DFT results

We ran DFT (r2SCAN) on B-type AlP3O9 (P21/c) and found that its mean atoms-in-molecules (AIM) charge on Al is 2.64 e, its mean atoms-in-molecules (AIM) charge on P is 3.90 e and its mean atoms-in-molecules (AIM) charge on O is -1.59 e.
We ran DFT (r2SCAN) on FeCoGaAl (Pmmm) and found that its reflectance at 450 nm is 42 %, its reflectance at 550 nm is 45 %, its reflectance at 633 nm is 50 % and its reflectance at 650 nm is 51 %.
When K2CaCu2Br6 (C2/m) is calculated with r2SCAN+rVV10, the absolute value of the nuclear quadrupole coupling constant of calcium is 0.799 MHz, the highest ν_NQR(Ca) is 0.155 MHz, the Cu-site Vzz is 10.1 ×10²¹ V/m², the asymmetry parameter of the electric field gradient at Cu is 0.04, the absolute value of the nuclear quadrupole coupling constant of copper is 54.0 MHz and the highest ν_NQR(Cu) is 27.0 MHz.
We ran r2SCAN+SOC on C24H38N6O4P2PdS4 (P-1) and found that its VB spin splitting is 0.00 meV, its valence-band spin-splitting strength αv is 0.00 eV Å, its conduction-band spin splitting is 0.00 meV and its conduction-band spin-splitting coefficient α is 0.00 eV Å.